Calculated properties

PtNi₅ [No. 10], ε_[010] = +0.75%, uniaxial
functional: optB88-vdW
density of states within about 0.2 eV of the Fermi energy: 1.681 states/eV per atom
spin polarization P close to the Fermi level: -74.89 %
largest local spin magnetic moment μ_spin: 0.697 μ_B

ZrPtS2Se2 [C2/m]
functional: PBE+D3(BJ)
a-axis length: 12.26 angstrom
b: 3.681 angstrom
c: 5.945 angstrom
crystal density: 6.722 g/cm3
average distance from each atom to its closest neighbor: 2.493 angstrom
β (conventional cell): 110.6 °

LaRe₃Si₂ [No. 191], biaxially strained by +3% in the (0001) plane
functional: PBEsol
(0001) out-of-plane strain: -2.581 %

simple cubic barium bismuthate
functional: PBEsol
formation energy per atom: -1.83 eV atom⁻¹

ReSnS2Te2 [Imm2]
functional: SevenNet-l3i5 (machine-learned potential)
formation energy per atom: -0.30 eV atom⁻¹

Sc₂PCl₃ [No. 123]
functional: MACE-MPA-0 (machine-learned potential)
lowest optical-branch frequency at the BZ center (negative for an imaginary mode): -60.17 cm-1

Ti2AlO4 [Fd-3m], at 9 GPa
functional: SCAN
density of states within about 0.4 eV of the Fermi energy: 0.459 states/eV per atom

zinc-blende ZnS [No. 216], uniaxially strained by +1.5% along [111], zero transverse strain
functional: MS2
calculated min. direct gap: 2.396 eV
lab value: ZnS (sphalerite, F-43m): band gap = 3.8 eV (p-type)

ordered Sc₀.₁₂₅In₀.₅Al₀.₃₇₅N [No. 6], lattice parameters set to ScGa₄Al₃N₈ values
functional: mBJ
conduction-band effective mass: 0.33 m₀

4H-cadmium iodide
functional: PBE+D3(BJ)
crystal density: 5.727 g/cm3
average distance from each atom to its closest neighbor: 2.998 angstrom
a-axis length: 4.240 angstrom
c: 13.64 angstrom
average I-site bond length (3 nearest neighbors): 2.998 angstrom
lab value: density = 5.67 g/cm³, a = 4.24, c = 13.67 Å (Cd(OH)Cl type (C27))

ordered Ga₀.₅Al₀.₅Sb [No. 8], uniaxially strained by +1.6% along [001], zero transverse strain
functional: LDA
average distance from each atom to its closest neighbor: 2.643 angstrom
shortest center-to-vertex distance in the Ga coordination polyhedron: 2.629 angstrom
maximum distance from Ga to its first-shell neighbors: 2.654 angstrom

HfSnO₄ [No. 65]
functional: PBE
mean atomic volume: 12.7 Å³ per atom

ordered CaZr₀.₅Ti₀.₅O₃ [No. 99]
functional: PBEsol
calculated band gap: 2.95 eV

Ti2Al3 [R-3m]
functional: PET-OMat-S (machine-learned potential)
remark: without LO-TO splitting
highest-frequency Γ mode without LO–TO splitting: 318 cm-1

TaNbAs2 [Imm2], +1.6% biaxial strain in the (100) plane
functional: LAK
elastic strain energy: 7.056 meV atom⁻¹
⟨σ∥⟩ (tension positive): 3.903 GPa

Ge₂Sc₂Te₅ [No. 164], ε_[11̄00] = +2%, uniaxial
functional: rVV10
strain averaged over the two transverse directions: -0.484 %

Li2TaNbO6 [R3]
functional: GLLB-SC
calculated band gap: 6.05 eV

ordered K₁.₅Na₀.₅CrO₄ [No. 164]
functional: HSE06
calculated min. direct gap: 4.425 eV

LiAg3 [Pm-3m]
functional: PBEsol
calculated band gap: 0.00 eV

KIn2CP [P4mm], -2.25% biaxial strain in the (110) plane, other dimensions held
functional: PBEsol+SOC
remark: doubtful
density of states within about 0.2 eV of the Fermi energy: 0.141 states/eV per atom

Ge5Sn [P-62m]
functional: LDA
mean atomic volume: 23.5 Å³ per atom

Ag2SiO3 [Pmmn]
functional: PBE+D3(BJ)
remark: doubtful: it includes the strain energy of another functional's geometry
formation energy per atom: -1.31 eV atom⁻¹

Sb₂STe₂, free-standing 2D crystal
functional: r2SCAN
E_vac − E_CBM: 4.30 eV

2H delafossite copper gallium oxide
functional: MS2
calculated band gap: 0.76 eV
lab value: CuGaO2 (phase not stated): optical gap = 3.6 eV (direct absorption edge, at F and L points)